First-principles data

With PBE, we obtain for Al₂Ga₂Se₅S in Cm (remark: doubtful: it includes the strain energy of another functional's geometry) an energy of mixing from GaAlS3 and GaAlSe3 in the Cm structure of 6.575 meV/atom.